First-principles data

Crystal, System, Method, Mean Zn–N_ring bond distance [angstrom], Mean Zn–O(hydroxido) bond length [angstrom], Mean Zn–O(H2O) bond length [angstrom], Number of H-bonds donated by the solute to the outer waters, Number of hydrogen bonds donated to the solute by outer-shell water molecules
aqueous [Zn(C3H4N2)2(OH)(H2O)2]⁺, "trigonal bipyramidal, singlet, ligand bound by 2 ring N, protonated at ring N ×2; ligand, in any protonation state: pyrazole", B3LYP-D4/C-PCM with 12 explicit outer waters, 2.048, 1.963, 2.224, 6, 3